According to PET-MAD-S 1.6 (machine-learned potential), Cs2SiS4 (#12) has a formation energy per atom of -1.2 eV per atom.
As measured, MoN (phase not stated) has a formation enthalpy of -17 kcal/mol. According to DFT (PBEsol), delta-MoN (#186) has a formation energy per atom of -0.6 eV per atom.
At the DFT (PBE) level, Zn2GaAl3O8 (#8) (ε_[001] = -3%, uniaxial) shows a theoretical energy gap of 2.2 eV.
At the PBE+U level, Li2MnTiF8 (I-4) shows a cell parameter a of 4.995 angstrom and a lattice parameter c of 10.34 angstrom.
At the PET-OMat-S (machine-learned potential) level, HfTa4NbC6 (#156) (ε_[11-20] = +2.4%, uniaxial) shows a strain energy of 8.161 meV per atom and an applied uniaxial stress (σ > 0 for tension) of 9.531 GPa.
At the HSE06@PBE level, AgAlSSe (#9) (+1.5% biaxial strain in (010), no Poisson relaxation) shows a theoretical energy gap of 2.4 eV.
According to PBE+D3(BJ), Be3CS (#156) (-1.2% (0001) biaxial strain) (remark: without LO-TO splitting) has a top zone-centre optical mode of 754 cm^-1.
According to PET-OMat-S (machine-learned potential), Pd2Ag7Cu3Sn4 (#6) has a formation energy per atom of -0.1 eV per atom.
According to RPBE, HfV5CN5 (P3m1) has a N(E) within ~0.4 eV of E_F of 0.682 states/eV per atom.
At the DFT (PBEsol) level, NiAlF5 (C2/m) (-1.6% biaxial strain in the (001) plane) shows a d_max from Al to its first coordination shell of 1.825 angstrom and an out-of-plane strain normal to (001) of 0.340 %.
At the MACE-MPA-0 (machine-learned potential) level, GaAl2As3 (#119) (+2% (001) biaxial strain) shows a strain energy of 5.246 meV per atom and a mean in-plane stress σ_∥ (positive = tensile) of 1.737 GPa.
According to DFT-LDA, ScBa2TaO6 (#123) (remark: doubtful) has a harmonic average of the effective mass of holes over crystal directions of 0.787 m_0.
According to DFT (PBE), YScAlN3 (P3m1) has a formation energy per atom of -1.5 eV per atom.
According to PET-OMAD-S (machine-learned potential), HfWN2 (Cm) has an average volume per atom of 11 Å³ per atom.
According to GFN1-xTB (tight binding), Ti2CN (#123) has an average volume per atom of 10 Å³ per atom.
According to PBE+D3(BJ), Zn2SnSiO6 (#146) (+0.8% (0001) biaxial strain) has a theoretical energy gap of 2.2 eV.